We ran HSE06 on r²SCAN geometries on an In atom (neighbours O at 2.05, 2.15, 2.21, 2.23 and 2.56 Å; nearest metal Zn at 3.14 Å; 1.99 Å from the defect) with the most spin in its sphere at an O vacancy (charge +1; the missing O was bonded to 2 In and 1 Zn; nearest metals Zn at 1.9 Å, In at 2.0 Å, In at 2.0 Å, Ga at 3.3 Å and Zn at 3.6 Å) in a-InGaZnO4 (cooling rate 3 K/ps) (remark: a learned potential made the glass; this form is never the stable one in HSE06) and found that its l = 0 component of the spin population in the atom's PAW augmentation sphere is 0.055 electrons, its p contribution to the atom's net spin in its projector augmented-wave (PAW) sphere is 0.035 electrons and its spin-up minus spin-down d occupation in the atom's PAW sphere is 0.007 electrons.